initially bare α-quartz SiO2(0001), closed by siloxane bridges, after replacing 4.9 O per nm² by S, surface unit cell of 1.44 nm² by r2SCAN+rVV10 (remark: from a provisional projection) → mean ICOHP of the intact Si–O back bonds before modification, for surface Si bonded to 1 S of the added atoms -9.10 eV, mean ICOHP of remaining silicon–oxygen back bonds after the modification at surface Si attached to 1 added S -8.80 eV
bare, unpassivated (-111) surface of the monoclinic polymorph of HfO2, surface Hf atom (bonded to 6 O, and to Cl of the adsorbate; 1.3 Å below the adsorbate-free surface's top heavy atom; one of 2 alike) beside reacted SiH3Cl (split into SiH3 (on O) and Cl (on Hf)), adsorbate coverage of 0.76 per nm² by r2SCAN+rVV10 (remark: other products may be lower) → shortest Hf–O bond 2.05 Å, maximum bond distance r_max(Hf–O) 2.21 Å, Hf(surface)-Cl(adsorbate) bond distance 2.54 Å